{"compound": "the gas-phase dissociative electron attachment e⁻ + CHF2O → HCOF + F⁻", "system": "parent molecule: difluoromethoxy radical", "method": "r²SCAN-D4//ωB97X-D3(BJ)", "remark": "not checked against measurements", "thermochemical threshold at 0 K [eV]": -1.97}
{"compound": "the gas-phase dissociative electron attachment e⁻ + WO2Me → WO2⁻ + CH3", "method": "CCSD(T)//ωB97X-D3(BJ)", "remark": "not checked against measurements; some of this molecule's thresholds have a large triples correction; spin-contaminated", "thermochemical threshold at 0 K [eV]": 1.20}